Simulation summary

Task: estimate the r²SCAN-D4//ωB97X-D3(BJ) result for the gas-phase ion-pair formation e⁻ + MoO2MeCl → MoO2Cl⁻ + CH3⁺ + e⁻ (remark: not checked against measurements; a ground state's spin is unsure).
Answer: minimum energy thermochemically required for the reaction at 0 K 10.73 eV

Q: What does r²SCAN+rVV10 give for the reaction MoOF4 → MoF4* + O* on bare Ru(0001) (1.01 nm² cell) (remark: this method missed its lab check on barriers; a lower path may exist; a structure isn't fully relaxed; an unconfirmed saddle; the adsorbed molecule has a nearly broken bond)?
A: The activation energy E_a referenced to the adsorbed state is 0.40 eV.

Task: estimate the CCSD(T)//ωB97X-D3(BJ) result for the gas-phase dissociative electron attachment e⁻ + SiH3CH2SiH2Me → SiH3CH2SiH2⁻ + CH3 (parent molecule: 1,3-disilabutane) (remark: not checked against measurements).
Answer: minimum energy thermochemically required for the reaction at 0 K 2.33 eV

Task: estimate the r²SCAN ΔSCF on r²SCAN+rVV10 geometries result for a C atom (in C11H24N3Zr; bonded to 3 H and N; C-N 1.45 Å; one of 2 alike) of reacted ZrCp(NMe2)3 (turned into C11H24N3Zr (with H from the slab, on O)) on OH/H-terminated Si(100)-(2×1) (one of each per dimer, all OH on the same side of the dimer row) (coverage 0.85 per nm²) (remark: not checked against measurements; other products may be lower).
Answer: C 1s CLS w.r.t. C coordinated to 3 H and 1 N in the free CpZr(NMe2)3 molecule -1.63 eV, initial-state part of the C 1s shift (relative to C bonded to 3 H and N in gaseous ZrCp(NMe2)3) 0.00 eV and final-state (screening) part of the C 1s shift (relative to C bonded to 3 H and N in gaseous ZrCp(NMe2)3) -1.63 eV

Q: What does r²SCAN on r²SCAN+rVV10 geometries give for a slab model of the orthorhombic Pca21 HfO2 (011) surface (free-standing, 12 cation layers) (polar axis c, bare) (remark: not checked against measurements)?
A: The total energy of the corresponding bulk phase relative to the bulk m-phase (P21/c) is 61.7 meV per cation.

Q: What does HSE06 give for Ag on Ga's site in InGaZnO4 (P2/m) (with its cations ordered, net spin 1 μB at charge -1 and 0 μB at charge -2) (remark: such values missed their lab check)?
A: The relaxation energy in charge state -1, from the equilibrium geometry of charge state -2 is 1.23 eV, the Huang–Rhys factor for lattice relaxation after the charge-state change -2 → -1, evaluated in charge state -1 is 35, the effective phonon energy ħΩ in charge state -1, along the -1/-2 configuration coordinate is 31 meV, the relaxation energy in charge state -2, from the equilibrium geometry of charge state -1 is 1.15 eV, the Huang–Rhys factor for lattice relaxation after the charge-state change -1 → -2, evaluated in charge state -2 is 43 and the effective phonon energy ħΩ in charge state -2, along the -1/-2 configuration coordinate is 23 meV.

Task: estimate the PBE0-D3(BJ)/SMD//B3LYP-D4 with 12 explicit outer waters result for the aqueous half-reaction [Cu(C3H4N2)(H2O)4]²⁺ + e⁻ ⇌ [Cu(C3H4N2)(H2O)2]⁺ + 2 H2O (ligand, in any protonation state: imidazole) (remark: the method's mean absolute error on like measurements is 0.19 V; a structure keeps a stray imaginary mode).
Answer: standard reduction potential vs. SHE 0.29 V

Task: estimate the PBEsol on r²SCAN geometries result for an extra Cu atom in hydrogenated amorphous silicon, with 10% H (charge -1, Fermi level at mid-gap, mean over cells' lowest sites) (remark: not checked against measurements; a learned potential made the glass; the glass settled further in some cells).
Answer: solution energy relative to bulk Cu 0.28 eV and E_sol (ref. free Cu atom) -3.79 eV

Q: What does rev-vdW-DF2//r²SCAN+rVV10 give for Ta(NMe2)5 adsorbed on amorphous SiO2 with 4.1 OH per nm² (coverage 0.69 per nm², intact) (remark: the same calculation in r2SCAN+rVV10 missed its lab check; one small patch, and a learned potential made the glass; the surface is metastable, as it has a lower form; at best metastable, as a reacted form is lower in r2SCAN+rVV10)?
A: The binding energy to the surface (negative if bound) is -1.05 eV.

Q: What does LAK + Landauer transport give for the asymmetric 52.2° grain boundary (3 -4 0)/(2 -11 10) (Σ75) in fluorite CoSi2 (remark: the same calculation in r2SCAN missed its lab check on pure metals' clean boundaries; a form of nearly equal energy has another resistance; may not be converged)?
A: The resistance-area product is 2.44 fΩ m², the mean electron reflectance is 66.1 % and the Landauer conductance per unit area is 0.2706 ×10¹⁵ S/m².

Task: estimate the transition-state theory on r²SCAN+rVV10 result for the reaction MoO2Cl2 → MoOCl2* + O* at a full inhibitor layer of aniline (bound by aniline → C6H6N* + H*; 4.5 per nm²) on bare TiSi2 (C54) (001) (1.57 nm² cell, gas at 10 Pa) (remark: not checked against measurements; from a constrained structure, not a true saddle; the product can fall back, so it assumes a further step that takes 1 s; the slab has a lower form; the top may be a constrained point on the way into the layer; with estimated vibrations).
Answer: common logarithm of the net per-site reaction rate in s⁻¹ at 250 °C, competition from other reactions ignored -9.1, common logarithm of the net per-site reaction rate in s⁻¹ at 400 °C, competition from other reactions ignored -7.2 and common logarithm of the net per-site reaction rate in s⁻¹ at 550 °C, competition from other reactions ignored -7.6

Q: What does r²SCAN with HSE06 band edges give for W at an interstitial site in rutile stannic oxide (P42/mnm) (with the pure elements as reservoirs) (remark: a lower state may be missing; an unsure finite-size correction; not checked against measurements)?
A: The ΔH_f (E_F = E_VBM + E_g/2) is -0.15 eV and the most stable charge state with the Fermi level at midgap is 4 e.

Q: What does transition-state theory on optB88-vdW//r²SCAN+rVV10 give for bis(ethylcyclopentadienyl)ruthenium adsorbed on a full inhibitor layer of acetylacetone (enol) (bound by Hacac + OH* → C5H7O2* + H2O; 3.1 per nm²), less one molecule per cell, on amorphous Ta2O5 with 4.7 OH per nm² (1.27 nm² cell) (remark: not checked against measurements; one patch of a glass that a learned potential made; the slab has a lower form; with estimated vibrations)?
A: The activation energy of non-dissociative desorption at 250 °C (Arrhenius) is 1.26 eV, the base-10 logarithm of the rate constant for desorption of the intact molecule in s⁻¹ at 150 °C is 3.2, the base-10 logarithm of the rate constant for desorption of the intact molecule in s⁻¹ at 250 °C is 6.1 and the base-10 logarithm of the rate constant for desorption of the intact molecule in s⁻¹ at 350 °C is 8.0.

Q: What does PBEsol give for B-doped Σ9 (221)[1-10] symmetric tilt grain boundary in bcc Mo (one solute atom per 0.89 nm²) (remark: only its sign in r2SCAN was checked against measurements)?
A: The solute-induced change in the work of separation per solute atom in the Rice-Wang model, solute staying where cleavage leaves it (negative = embrittling) is 0.73 eV.

Q: What does HSEsol give for a N-for-O substitution adjacent to a N-for-O substitution in B4 zinc(II) oxide (in its lowest form at each charge) (remark: the pair may not be bound; not checked against measurements)?
A: The min eig(P_ij), elastic dipole tensor, q = -2, E_F − E_VBM = 0 (positive for expansion) is 1.2 eV, the intermediate principal value of the elastic dipole tensor (positive = expansive) for charge state -2, Fermi level at the VBM is 2.1 eV and the largest principal value of the elastic dipole tensor in charge state -2 with the Fermi level at the VBM (positive for lattice expansion) is 2.7 eV.

Task: estimate the rev-vdW-DF2 on r²SCAN+rVV10 geometries result for the reaction Si-O + H2 → Si-H + H-O of one molecule with one Si-O bond in BPSG with an atomic ratio B:P:Si = 3:2:14 (modeled as Si28B6P4O75) (lowest found in a search over such bonds) (remark: barely checked against measurements; the glass is a bond-switching model; probably about 0.2 eV too low, to judge by coupled cluster on molecules; a higher saddle may lie on the way).
Answer: reaction barrier measured from the free molecule and the empty glass 1.60 eV

Task: estimate the PBEsol ΔSCF on r²SCAN+rVV10 geometries result for a Hf atom (in C6H18HfN3; bonded to 3 N, and to Si of the surface) of the adsorbed product of the step Si-H* + Hf(NMe2)4 → Si-Hf(NMe2)3* + HNMe2 on 4H-SiC(0001) with a full monolayer of hydrogen atop the surface silicon atoms (coverage 1.02 per nm²) (remark: its lab check passed, but had no case like this; its calibration, in a metal, may not carry over; the product may have lower forms; less sure for a transition metal in a compound).
Answer: Hf 4f7/2 binding energy (referenced to the vacuum level of the adsorbate-free surface, calibrated to one measured line) 20.36 eV

Task: estimate the r2SCAN result for an In atom (bonded to 7 O; 3.59 Å from the defect) at an O vacancy (charge 0; the missing O was bonded to 3 In; nearest metals In at 1.5 Å, In at 1.8 Å, In at 3.0 Å, In at 3.6 Å and In at 3.7 Å) in In2O3 in the amorphous phase (remark: such values missed their lab check, which had only other elements; a learned potential made the glass).
Answer: quadrupole coupling constant C_Q of ¹¹⁵In -116 MHz and asymmetry parameter of the nuclear quadrupole interaction 0.54

Q: What does r2SCAN give for an O atom (bonded to 4 In; 3.82 Å from the defect) at an O vacancy holding two H (charge 0; as two H on metals; the missing O was bonded to 1 In, 1 Ga and 1 Zn; nearest metals Zn at 1.9 Å, Ga at 1.9 Å, In at 2.3 Å, Zn at 3.4 Å and Zn at 3.5 Å) in amorphous oxide with a metal composition of In:Ga:Zn = 5:1:6 (remark: such values missed their lab check; a learned potential made the glass)?
A: The ¹⁷O C_Q is 2.00 MHz and the asymmetry parameter of the nuclear quadrupole interaction is 0.58.

Q: What does optB88-vdW//r²SCAN+rVV10 give for a full inhibitor layer of acetic acid (bound by AcOH + OH* → C2H3O2* + H2O) on amorphous WO3 with an OH density of 4.1 nm⁻², as a model of native W oxide (1.46 nm² cell, 3.4 molecules per nm²) (remark: r2SCAN+rVV10 missed its lab check on layers' densities and losses; another form might fill its gaps; one patch of a glass that a learned potential made)?
A: The mean energy of reaction per molecule is -0.01 eV and the reaction energy for returning the most weakly bound molecule to the layer is 0.21 eV.

Q: What does r2SCAN give for interstitial Al in amorphous HfSiO4 (charge +3, mean over cells' lowest sites) (remark: this method missed its lab check; a learned potential made the glass)?
A: The d_min(Al–X), X = any neighbouring atom is 1.77 angstrom.

Task: estimate the rev-vdW-DF2 result for the reaction H2* → 2 H* on Rh(111) precovered with 2.0 CH2CHCH2 per nm² (1.01 nm² cell).
Answer: H–H distance at the transition state (breaking bond) 1.09 angstrom, rigid-slab imaginary frequency at the first-order saddle point, given as a positive number 523 cm-1 and q_ads(TS), net Bader charge -0.02 e

Task: estimate the r2SCAN result for a Ga atom (bonded to 4 O; 3.47 Å from the defect) at interstitial H (charge -1; as a hydroxyl; nearest metals Zn at 2.4 Å, Zn at 2.5 Å, Zn at 2.8 Å, In at 2.9 Å and Ga at 2.9 Å) in amorphous In-Ga-Zn oxide (In:Ga:Zn = 1:3:2) (remark: not checked against measurements; a learned potential made the glass; metals trap two of the electrons, and in HSE06 such forms are almost never as stable as charge +1; without the cell's charged background, about 0.2 eV higher per unit of positive charge; with the core hole its sign may differ).
Answer: initial-state contribution to the Ga 1s binding energy shift from the average over Ga atoms in the defect-free film -0.18 eV and Ga 1s binding energy shift without final-state effects, relative to the same atom in the absence of the defect -0.03 eV

Q: What does ωB97X-D3(BJ) give for gaseous RuO2F2⁺ (doublet, cation of: difluorodioxoruthenium)?
A: The central atom–ligand distance d(Ru–O) is 1.615 angstrom, the central atom–ligand distance d(Ru–F) is 1.779 angstrom, the ∠F–Ru–F is 99 deg, the angle F-Ru-O is 110 deg and the ∠O–Ru–O is 116 deg.